Calculated properties

Compound & Case & Method & Remark & Ground-state spin multiplicity \\
\hline
gaseous AlMe(NCO)⁻ & anion of: (isocyanato)(methyl)aluminium & ωB97M-V//ωB97X-D3(BJ) & - & 1 \\
gaseous TaMeCl⁻ & anion of: chloro(methyl)tantalum & ωB97M-V//ωB97X-D3(BJ) & a ground state's spin is unsure & 3 \\
gaseous FeCl2(CO) & name: carbonyldichloroiron & ωB97M-V//ωB97X-D3(BJ) & - & 5 \\
gaseous SF2Br⁺ & cation of: bromodifluorosulfur & ωB97M-V//ωB97X-D3(BJ) & - & 1 \\
gaseous Ru(EtCp)Me⁺ & cation of: (ethylcyclopentadienyl)(methyl)ruthenium & ωB97M-V//ωB97X-D3(BJ) & - & 2 \\
gaseous Ti(OEt)2 & name: diethoxotitanium & ωB97M-V//ωB97X-D3(BJ) & - & 3 \\
gaseous BMe2(NH3)⁻ & in loosely held pieces, anion of: amminedimethylboron & ωB97M-V//ωB97X-D3(BJ) & the ion is at best metastable & 1 \\
gaseous Ir(CH3)Cl2 & - & ωB97M-V//ωB97X-D3(BJ) & - & 3 \\
gaseous MoCl4(NEt2)⁺ & cation of: tetrachloro(diethylamido)molybdenum & ωB97M-V//ωB97X-D3(BJ) & the ion is at best metastable & 1 \\
gaseous Ir(acac)2⁻ & anion of: bis(acetylacetonato)iridium & ωB97M-V//ωB97X-D3(BJ) & - & 1 \\
gaseous Ga(acnac) & acnac: 4-methylamino-3-penten-2-onato & ωB97M-V//PBE0-D3(BJ) & - & 1 \\
gaseous Pt(MeCp)(CH2)(CH3)2 & - & ωB97M-V//ωB97X-D3(BJ) & - & 2 \\
gaseous IrCl3 & - & ωB97M-V//PBE0-D3(BJ) & - & 3 \\
gaseous MnS2⁻ & anion of: manganese disulfide & ωB97M-V//ωB97X-D3(BJ) & spin-contaminated & 5 \\
gaseous TiCpF2⁻ & anion of: (cyclopentadienyl)difluorotitanium & ωB97M-V//ωB97X-D3(BJ) & a ground state's spin is unsure & 3 \\
gaseous O3 & - & ωB97M-V//PBE0-D3(BJ) & spin-contaminated & 1 \\
gaseous TiCpH⁻ & anion of: (cyclopentadienyl)hydridotitanium & ωB97M-V//ωB97X-D3(BJ) & a ground state's spin is unsure; more diffuse functions might bind the anion more & 4 \\
gaseous OsO2F⁺ & cation of: fluorodioxoosmium & ωB97M-V//ωB97X-D3(BJ) & - & 1 \\
gaseous iBu⁻ & anion of: isobutyl radical & ωB97M-V//ωB97X-D3(BJ) & - & 1 \\
gaseous BCl2(PH3)⁻ & anion of: dichloro(phosphine)boron & ωB97M-V//ωB97X-D3(BJ) & - & 1 \\
gaseous Rh(acac)2⁺ & cation of: bis(acetylacetonato)rhodium & ωB97M-V//ωB97X-D3(BJ) & a ground state's spin is unsure & 1 \\
gaseous WH2(HCOO)Cp & - & ωB97M-V//ωB97X-D3(BJ) & - & 1 \\
gaseous WF4 & name: tungsten tetrafluoride & ωB97M-V//ωB97X-D3(BJ) & - & 1 \\
gaseous CrO & - & ωB97M-V//PBE0-D3(BJ) & - & 5 \\